First-principles data

When the etch step (*O)3SiF + HF(g) + NH3(g) → (*O)2SiF2 + *OH + NH3(g) (HF breaking the Si-O back bond, with NH3 as the proton's relay) on α-cristobalite SiO2(101) with 4.9 NH2 per nm² (1.63 nm² cell) is calculated with HSE06-D3(BJ)//r2SCAN+rVV10 with a ωB97M-V cluster correction (remark: not checked against measurements; a better way to the gas may need less; the surface is metastable, as it has a lower form), the energy required to desorb the volatile reaction product is 0.35 eV.
We ran rev-vdW-DF2//r2SCAN+rVV10 on the reaction N-H* + Co(iPr-amd)2 → N-Co(iPr-amd)* + HiPr-amd (first ligand exchange; iPr-amd = N,N'-diisopropylacetamidinato) on β-Si3N4(0001) with 6.0 NH2 and 6.0 NH per nm² (1.50 nm² cell) (remark: not checked against measurements) and found that its E_des (product) is 0.83 eV.
We ran HSE06-D3(BJ)//r2SCAN+rVV10 on the etch step (*N)(*O)2Si(NH2) + HF(g) + H2O(g) → (*N)(*O)SiF(NH2) + *OH + H2O(g) (HF breaking the Si-O back bond, with H2O as the proton's relay) on amorphous Si2N2O with 1.7 NH2, 3.4 OH and 3.4 NH per nm² (at the Si that starts bonded to O at 1.63, O at 1.64, N at 1.71 and N at 1.72 Å, whose 1.63 Å bond breaks, 1.18 nm² cell) (remark: not checked against measurements; a better way to the gas may need less; its edge-sharing tetrahedra may be unusually reactive; one patch of a glass that a learned potential made; one site of one small amorphous model; the surface is metastable, as it has a lower form) and found that its energy required to desorb the volatile reaction product is 0.89 eV.
We ran r2SCAN+rVV10 on the etch step *RuBr + *Br → RuBr2(g) (the Ru is an adatom, and takes Br from the terrace) on RuAl(110) with 1.0 Br per nm² on its terrace (1.00 nm² cell) (remark: not checked against measurements; its electronic state is in doubt; r2SCAN+rVV10's magnetism here may be an artefact; the open-shell product is less sure) and found that its reaction energy of the product desorption step is 4.82 eV.
When the etch step (*F)(*NH)AlF2 → the surface without it + AlF3(g) (AlF3 leaving; once the site has reacted with 3 HF) on adsorbate-free AlN(10-10) (0.93 nm² cell) is calculated with RPBE//r2SCAN+rVV10 (remark: not checked against measurements), the energy required to desorb the volatile reaction product is 2.98 eV.
When the reaction O-H* + O-SiH(NMe2)2* → (O)2SiH(NMe2)* + HNMe2 (later ligand exchange; following O-H* + SiH(NMe2)3 → O-SiH(NMe2)2* + HNMe2; the grafted Si is bonded to one O of the surface) on hydroxylated monoclinic HfO2(-111), with 2.3 terminal OH and 2.3 bridging OH per nm² (1.31 nm² cell) is calculated with RPBE//r2SCAN+rVV10 (remark: not checked against measurements; includes a rearrangement after desorption; other bonds change too; the by-product is still bonded), the energy cost of releasing the product molecule from the surface into the gas phase is -0.94 eV.
We ran rev-vdW-DF2//r2SCAN+rVV10 on the etch step *RuO3 + *F → RuO3F(g) (the Ru is an adatom, and takes F from the terrace) on Ru(10-10) at a terrace loading of 1.1 F/nm² (0.92 nm² cell) (remark: not checked against measurements; its electronic state is in doubt; r2SCAN+rVV10's magnetism here may be an artefact; the open-shell product is less sure) and found that its reaction energy of the product desorption step is 7.12 eV.
When the etch step *GaCl2 + *N + HF(g) + HF(g) → *GaCl2-F + *N-H + HF(g), where F is shared with Ga and Ga (HF splitting its H-F bond over GaCl2 and N, with a second HF as the proton's relay) on GaN(0001) with three Cl for every four top Ga atoms (1.05 nm² cell) is calculated with r2SCAN+rVV10 (remark: not checked against measurements; a better way to the gas may need less; other bonds change too; the polar slab has an unscreened field; the product isn't quite the equation's), the reaction energy of the product desorption step is 0.21 eV.
We ran RPBE//r2SCAN+rVV10 on the reaction O-Ti(NMe2)3* + H2O → O-Ti(NMe2)2(OH)* + HNMe2 (co-reactant's ligand exchange; following O-H* + Ti(NMe2)4 → O-Ti(NMe2)3* + HNMe2; the grafted Ti is bonded to two O of the surface) on hydroxylated monoclinic ZrO2(-111), with 4.5 bridging OH per nm² (1.33 nm² cell) (remark: not checked against measurements; includes a rearrangement after desorption) and found that its energy cost of releasing the product molecule from the surface into the gas phase is -1.13 eV.
We ran HSE06-D3(BJ)//r2SCAN+rVV10 on the reaction O-Sn(NMe2)3* + H2O → O-Sn(NMe2)2(OH)* + HNMe2 (co-reactant's ligand exchange; following O-H* + Sn(NMe2)4 → O-Sn(NMe2)3* + HNMe2; the grafted Sn is bonded to one O and one OH of the surface) on OH-terminated β-Ga2O3(010) with 5.8 terminal OH/nm² plus 5.8 bridging OH/nm² (1.37 nm² cell) (remark: not checked against measurements; includes a rearrangement after desorption; the reference surface relaxed to a lower form) and found that its E_des (product) is -0.21 eV.
When the etch step *TiI3 + *I → TiI4(g) (the Ti is an adatom, and takes I from the terrace) on Ti(0001) at a terrace loading of 3.4 I/nm² (1.19 nm² cell) is calculated with RPBE//r2SCAN+rVV10 (remark: not checked against measurements; its electronic state is in doubt; other bonds change too; r2SCAN+rVV10's magnetism here may be an artefact; the reference surface isn't in its lowest form), the reaction energy of the product desorption step is 3.57 eV.
We ran HSE06-D3(BJ)//r2SCAN+rVV10 on the etch step *OH + *OH → *O + H2O(g) (H2O forming from OH and a neighbouring OH; once the site has reacted with 2 HCl) on SnO2(110) (rutile, P4_2/mnm, clean surface) (1.29 nm² cell) (remark: not checked against measurements; a better way to the gas may need less; sensitive to the slab's thickness) and found that its energy required to desorb the volatile reaction product is 1.86 eV.